Simulation summary

At the r2SCAN level, an O atom (bonded to 4 Zn; 3.96 Å from the defect) at an O vacancy holding one H (charge -1; as H on metal; the missing O was bonded to 4 Zn; nearest metals Zn at 1.8 Å, Zn at 1.9 Å, Zn at 2.2 Å, Zn at 2.8 Å and Zn at 3.4 Å) in amorphous ternary oxide containing indium and zinc in a mole ratio of 1 to 5 (remark: not checked against measurements; a learned potential made the glass; it may ionize in a larger cell; metals trap two of the electrons, and in HSE06 such forms are almost never as stable as charge +1; without the cell's charged background, about 0.2 eV higher per unit of positive charge; with the core hole its sign may differ) shows an initial-state O 1s binding-energy shift (relative to its element's mean in the defect-free film) of -0.44 eV and an initial-state O 1s binding-energy shift (relative to the same atom without the defect) of -0.32 eV. At the r2SCAN level, an O atom (bonded to 2 Ga and 1 Zn; 1.82 Å from the defect) at interstitial H (charge -1; as a hydroxyl; nearest metals Ga at 2.4 Å, Zn at 2.5 Å, Zn at 2.6 Å, Ga at 2.8 Å and Ga at 3.0 Å) in amorphous In-Ga-Zn oxide (In:Ga:Zn = 1:1:4) (remark: not checked against measurements; a learned potential made the glass; it may ionize in a larger cell; metals trap two of the electrons, and in HSE06 such forms are almost never as stable as charge +1; without the cell's charged background, about 0.2 eV higher per unit of positive charge; with the core hole its sign may differ) shows an initial-state O 1s binding-energy shift (relative to its element's mean in the defect-free film) of 0.45 eV and an initial-state O 1s binding-energy shift (relative to the same atom without the defect) of 0.22 eV.